two-atom system of uncharged Sr and Pd in free space, lowest state found, classical two-body scattering using the repulsive portion of V(R), COM collision energy by scalar-relativistic CCSD(T) (remark: not checked against measurements) => momentum-transport cross section for collisions at 100 eV 4.63 Å², momentum-transport cross section for collisions at 300 eV 3.04 Å²
electron-induced dipolar dissociation of gaseous NbFCl$_{3}$ into Cl⁻ and NbFCl$_{2}$⁺ by r2SCAN-D4//ωB97X-D3(BJ) (remark: not checked against measurements) => reaction threshold energy from thermochemistry at 0 K 8.66 eV
amorphous Al2O3 between Mo(110) electrodes with 6.2 more O per nm², mean line of the regular Al atoms 3 to 5.5 Å from the metal in the amorphous Al2O3 in a stack by PBEsol ΔSCF on r2SCAN geometries (remark: one small model of the interface; the stack has a lower, rebuilt form; the oxide's binding energies are probably too high) => Al 2p binding energy relative to the Fermi level, calibrated to one measured line 75.36 eV
ferroelectric orthorhombic hafnium oxide, Hf-site vacancy (V$_\text{Hf}$), spin state with total moment 0 μB for defect charge -2 and 1 μB for defect charge -3, metastable form of the defect at charge -2 by DD-r2SCAN (remark: a lower electronic state was found; one charge is never the lowest (negative U); one vibration describes it poorly; from an extrapolated curve; such barriers missed their lab check, and real ones can be far lower) => height of the crossing point above the initial-state minimum in the configuration coordinate diagram, electron capture at q = -2 0.00 eV
InAs (indium arsenide) in F-43m, (111) intrinsic stacking fault, ε$_{∥}$ = −2% (biaxial, in-plane, tension positive) by PBEsol on r2SCAN geometries => change in electron potential energy across the fault in the direction of the cation face 0.007 eV
gas-phase dissociation CF3OCF=CF2⁺ → CF3OCCF2 + F⁺, parent molecule: perfluoro(methyl vinyl ether) by ωB97M-V//ωB97X-D3(BJ) (remark: not checked against measurements) => energy change on dissociation at 0 K 13.33 eV
Σ51 (1 1 10)[1-10] symmetric tilt grain boundary in bcc Mo by RPBE (remark: the same calculation in r2SCAN missed its lab check) => grain boundary energy per unit area 1.624 J/m2
3C-SiC (space group F-43m) doped with 1.8×10²¹ cm⁻³ As occupying 3.7% of the Si sites, periodic neutral impurities, r2SCAN lattice of the undoped host, spin-orbit coupling neglected by DFT-r2SCAN (remark: not checked against measurements) => electron–dopant scattering potential (rms matrix element × cell volume) for states 0.96 Å⁻¹ apart and 0.89 eV from the band edge 15 eV Å³
Al(CH$_{3}$)$_{2}$Cl* → Al(CH$_{3}$)Cl* + CH$_{3}$* on Al-terminated γ-TiAl(110) by harmonic transition-state theory on optB88-vdW//rev-vdW-DF2 (remark: the same calculation in rev-vdW-DF2 missed its lab check on barriers) => log10(k$_{1}$/s⁻¹), forward step, T = 200 °C 11.9, log10(k$_{1}$/s⁻¹), forward step, T = 300 °C 12.0, log10(k$_{1}$/s⁻¹), forward step, T = 400 °C 12.1, 300 °C reverse rate constant per site at unit coverages, log10(k/s⁻¹) 10.5, log10 of the fraction of gas-phase collisions with the surface that lead to reaction at 300 °C 0.0
two-atom system of uncharged Ti and Kr in free space, lowest-lying state found, classical elastic scattering, repulsive part of the interaction, Kr initially at rest, vs. Ti lab kinetic energy by scalar-relativistic r2SCAN (remark: not checked against measurements) => nuclear stopping cross section per target atom at a projectile energy of 157 eV 307 eV Å², nuclear stopping cross section per target atom at a projectile energy of 471 eV 544 eV Å², nuclear stopping cross section per target atom at a projectile energy of 1571 eV 905 eV Å², nuclear stopping cross section per target atom at a projectile energy of 4714 eV 1320 eV Å²
short-circuited Pd/PbTiO$_{3}$/Pd heterostructure (tetragonal P4mm film, all layers (001)-oriented), 17 cation planes thick, ending in PbO, fcc Pd strained to fit the film, abrupt single-domain model by RPBE on r2SCAN+rVV10 geometries (remark: the same calculation in HSE06 missed its lab check) => Φ$_{n}$ (P pointing away from the interface) 1.28 eV, n-type Schottky barrier with polarisation pointing towards the interface 0.55 eV, Schottky barrier for holes Φ$_{Bp}$ (P away from the contact) 0.48 eV, hole barrier height for polarization directed toward the interface 1.21 eV
hydroxylated monoclinic ZrO2(-111), with 4.5 bridging OH per nm², reaction O-Zr(C5H5)(NMe2)2* + H2O → O-Zr(C5H5)(NMe2)(OH)* + HNMe2 (co-reactant's ligand exchange; following O-H* + ZrCp(NMe2)3 → O-Zr(C5H5)(NMe2)2* + HNMe2; the grafted Zr is bonded to two O of the surface), 1.33 nm² cell by ωB97M-V//r2SCAN+rVV10 (remark: r2SCAN+rVV10 missed its lab check on barriers; a higher saddle may lie on the way; the barrier may be largely the molecule's release from another site) => E$_{a}$ from the adsorbed state 1.79 eV, apparent activation energy (TS relative to the separated reactants) 0.65 eV, E$_{a}$,rev (from adsorbed products) 0.87 eV
MgO(111) pre-hydroxylated to 13.1 bridging OH per nm², with 8.7 HF per nm² subsequently adsorbed, surface unit cell of 0.92 nm² by r2SCAN+rVV10 (remark: a rebuilt layer, which a real surface needn't reach; from a provisional projection) => mean ICOHP per H-O bond, added H with 1 O neighbors -9.25 eV, mean BO(H–O) by ICOBI, added H bonded to 1 O 0.76
monoclinic (P21/c) ZrO2 with Ca on 3.12% of the cation sites, compensating vacancies on 1.56% of the O sites and uncompensated vacancies on 1.56% of the O sites, stress-free, one quasi-random Zr31CaO62 cell by r2SCAN+rVV10 => effective coordination number of calcium 5.9, average bond length l$_{av}$ of Ca 2.274 Å, effective coordination number of zirconium 6.5, average bond length l$_{av}$ of Zr 2.138 Å, effective coordination number of oxygen 3.4, average bond length l$_{av}$ of O 2.141 Å
the aqueous cleavage of the Si-O bond of Si(OH)2F-OSi(OH)3 (a cluster model of SiO2) by water (helped by NH3), 3 further explicit waters, etchant at 1 mol/L, associative path by ωB97M-V/SMD//B3LYP-D4 (remark: this method missed its lab check) => gas-phase electronic term ΔE‡_gas of the Gibbs energy of activation at 25 °C 17.7 kJ mol⁻¹, continuum solvation contribution to ΔG‡ at 25 °C 23.0 kJ mol⁻¹, vibrational zero-point term in the activation Gibbs energy at T = 25 °C -8.8 kJ mol⁻¹, thermal enthalpy correction to ΔG‡ (excluding ZPE) at 25 °C -6.3 kJ mol⁻¹, -TΔS term in the Gibbs free energy barrier at 25 °C 16.5 kJ mol⁻¹
vitreous MgAl$_{2}$O$_{4}$, reaction Al-O + H2O → Al-OH + H-O of one molecule with one Al-O bond, at one 1.91 Å bond picked as typical, with the attacked Al bonded to 6 O, and the leaving O to 3 Al and 1 Mg at angles of 91°, 95° and 166° to the bond, in the product by r2SCAN+rVV10 (remark: a learned potential made the glass; other bonds change too) => interatomic distance from the attacked Al center to the leaving-group O 3.20 Å, distance between the attacked Al and the O of the molecule 1.92 Å, interatomic distance between the reacting molecule's O and the migrating H 2.87 Å, O(leaving)–H(transferred) distance 0.97 Å
clean RuAl(110) slab, C atom (bonded to O and Co, and to 2 Ru and Al of the surface; one of 3 alike) of intact adsorbed dicobalt hexacarbonyl tert-butylacetylene, adsorbed at a surface density of 1.00 × 10¹⁴ per cm² by RPBE ΔSCF on r2SCAN+rVV10 geometries (remark: its lab check passed, but had no case like this; at best metastable, as a reacted form is lower) => C 1s binding energy (referenced to the Fermi level, calibrated to one measured line) 285.30 eV
Si (silicon), vacancy adjacent to substitutional As (V$_\text{Si}$–As$_\text{Si}$), charge 0, spin 1/2, about Cs symmetry, nucleus: Si with 4 Si at 2.36 Å, 5.92 Å from the atom with the most spin, mean of 2 alike by r2SCAN on HSE06 geometries (remark: the isotropic part lacks core polarization) => isotropic hyperfine interaction with the ²⁹Si nucleus -12.9 MHz, ²⁹Si anisotropic HFCC A$_{aniso}$ (A∥ = A$_{iso}$ + 2A_aniso) -1.96 MHz
Rh_3 adsorbed on O-for-N substituted TiN(111) (the next N layer fully replaced by O), adsorbed without reacting with the surface by DFT-PBEsol (remark: the same calculation in r2SCAN+rVV10 missed its lab check; rests on an intact structure that is metastable against reacting with the surface; an idealized termination) => energy of the heaped or upright form less the flat-lying form 0.92 eV
gas-phase dissociation YH(OEt)2 → YH(OEt) + OEt by PBE0-D3(BJ)//ωB97X-D3(BJ) (remark: not checked against measurements; a structure keeps a stray imaginary mode) => bond strength (BDE, 0 K) 4.66 eV
GaN (gallium nitride), interstitial Co atom (Co$_\text{i}$), spin-polarized, total moment 3 μB at charge state +2 and 2 μB at charge state +1 by HISS (remark: such values missed their lab check) => vertical optical emission energy, conduction band to defect, charge +2 before capture 1.99 eV, vertical photoionisation energy for electron release from charge state +1 3.32 eV, vertical luminescence energy for valence-band hole capture, initial defect charge +1 0.74 eV, E$_{opt}$ (vertical), hole photoionization to the valence band from charge +2 2.07 eV
anatase phase of TiO$_{2}$, +2% biaxially strained (001) film, I41/amd structure, axes as in the parent anatase cell, a ≤ b, single-domain fixed-strain response at 0 K by r2SCAN+rVV10 with PBEsol's Born charges and ε∞ (remark: this method missed its lab check) => relative permittivity normal to the film between −1 and +1 MV/cm 26.6, P(1 MV/cm) − P(0) along the film normal 2.27 μC/cm², ESD (1 MV/cm, field normal to film) 1.14 J/cm³
F interstitial in amorphous Ga-Zn-O (Ga:Zn = 1:1), fluoride site at q = -1, bond lengths F–Ga 1.88 Å and F–Zn 2.15 Å, E$_{F}$ at the CBM, referenced to ½F$_{2}$ by DFT-HSE06 (remark: a learned potential made the glass; not checked against measurements; one site in one model) => E$_{form}$, charge state -1 -3.83 eV
covellite copper(II) sulfide in P6$_{3}$/mmc, DFT-r2SCAN optimised crystal structure by LAK => average Fermi velocity 5.10 ×10⁵ m/s